Computed values

When LiHfS$_2$ (P6$_3$/mmc, No. 194) is calculated with rev-vdW-DF2, the density is 6.09 g/cm³, the energy above competing phases is 9 meV/atom and the states at Fermi level is 0.61 per eV per atom.

We ran DFT-r2SCAN on Rh4Si3As (Cmc21) and found that its density is 8.32 g/cm³, its energy above competing phases is 9 meV/atom, its cohesive energy is 5.60 eV/atom and its states at Fermi level is 0.18 per eV per atom.

When YSc$_3$ (Cmcm, No. 63) is calculated with DFT-r2SCAN, the density is 3.42 g/cm³, the energy above competing phases is 29 meV/atom, the cohesive energy is 4.02 eV/atom and the states at Fermi level is 0.61 per eV per atom.

When Sr$_2$TeF$_2$ (I4/mmm, No. 139) is calculated with DFT-r2SCAN, the density is 4.96 g/cm³, the energy above competing phases is 16 meV/atom and the cohesive energy is 4.87 eV/atom.